Within DD-PBE0 on HSE06 geometries, Pt on Si's site next to Sn on Si's site in diamond cubic Si in Fd-3m (charge -1, spin 1/2, about C1 symmetry, nucleus: Pt with 3 Si at 2.31 Å and 1 Sn at 2.56 Å, part of the defect and with the most spin) (remark: transition-metal guests' couplings missed their lab check; sensitive to the k-mesh; much of the isotropic part may be the PAW potential's error; rough, as it's sensitive to the k-mesh; the orbital term is left out, and may be large) is found to have an isotropic hyperfine interaction a_iso with platinum-195 of -183 MHz.